Within LAK on r2SCAN geometries, a Ga atom (with a share of the trapped electrons; neighbours O at 1.80 and 1.89 Å; nearest metal Ga at 2.46 Å; 3.21 Å from the defect) at interstitial H (charge -1; as a hydroxyl; nearest metals Zn at 2.4 Å, Ga at 2.5 Å, In at 2.5 Å, In at 2.8 Å and Ga at 3.2 Å) in underdense amorphous InGaZnO₄ of density 5.53 g/cm³ (remark: such values missed their lab check; a learned potential made the glass; metals trap two of the electrons, and in HSE06 such forms are almost never as stable as charge +1; includes a lasting rearrangement of the glass) is found to have a quadrupole coupling C_Q of ⁷¹Ga of 59.2 MHz and a field-gradient asymmetry η of 0.81.